Computed values

When the (100) surface of Mg3Pt7 (C2/m) (6.9 Å film) is calculated with hybrid DFT (HSE06), the computed band gap is 0.00 eV.
When tetragonal lanthanum ruthenium platinum phosphide (La2RuPt3P4) (P-4m2) is calculated with OFR2, the N(E) within ~0.4 eV of EF is 0.478 states/eV per atom.
When a neutral indium-on-aluminum antisite defect (site 2 of 3) in tetragonal Ba2AuIn3Al4 intermetallic (P-4m2) (pure-element reservoirs, 30-atom supercell) is calculated with DFT (r2SCAN), the defect formation enthalpy ΔHf is -0.29 eV.
We ran vdW-DF-cx on a bismuth dopant on an antimony site in A15 V3Sb (on 1 of 8 sublattice sites) and found that its N(E) within ~0.4 eV of EF is 0.842 states/eV per atom.
When a tungsten dopant on a niobium site (next to 1 In, 12 Mn and 3 Nb) in trigonal Nb3Mn8In intermetallic (P3m1) (on 1 of 9 sublattice sites) is calculated with DFT-PBEsol, the cell length a is 4.739 Å, the lattice parameter c is 7.846 Å, the mean distance between the dopant and its 16 nearest neighbours is 2.800 Å and the ΔV/V (per-atom volumes) is -0.530 %.
When the (0 1 0) surface of monoclinic silver cadmium gallium telluride (AgCdGaTe3) (Cm) (film thickness 6.7 Å) is calculated with hybrid DFT (HSE06), the surface energy is 0.23 J/m².
When a film, in (100) orientation, of Mg2Ag2In intermetallic (thickness: approx. 8 Å, indexing: ordered cell) is calculated with SCAN+rVV10, the N(E) within ~0.2 eV of EF is 0.369 states/eV per atom.
We ran SCAN+rVV10 on tetragonal hafnium tantalum nitride (Hf4TaN4) (I4/m) and found that its N(E) within ~0.2 eV of EF is 0.270 states/eV per atom.